DFT (PBE) run on BaCaTi2O6 [P4/mmm], +6.75% shear strain between [110] and [001] finished: calculated band-gap energy = 1.77 eV
DFT (PBEsol) run on CuGaSSe [Cc] (remark: doubtful) finished: calculated band-gap energy = 0.50 eV; vs experiment: CuGaSSe (I-42d): optical gap 1.92 eV (temperature not clearly stated, probably 77 K, absorption)
WC run on PdNiSi₂ [Pmc2₁], +2% uniaxial deformation along [001] finished: calculated band-gap energy = 0.00 eV
vdW-DF-cx run on In₃AlGa₂N₆ [P31m] finished: calculated band-gap energy = 0.66 eV
RPBE run on Ru5GeSi2 [P2/m], -1% biaxial strain in the (100) plane finished: calculated band-gap energy = 0.00 eV
PBEsol0 run on scandium orthoaluminate (ScAlO₃) [R3̄c], at a pressure of 20 GPa finished: calculated band-gap energy = 6.68 eV
r2SCAN+rVV10 run on barium monoferrite (BaFe₂S₄) [I4/m], (001) in-plane biaxial strain of +1.6% finished: calculated band-gap energy = 1.22 eV
HSE06@PBE run on MgB₂ZrO₆ [R3̄], biaxially strained by -2.25% in the (0001) plane, cell otherwise fixed finished: calculated band-gap energy = 6.58 eV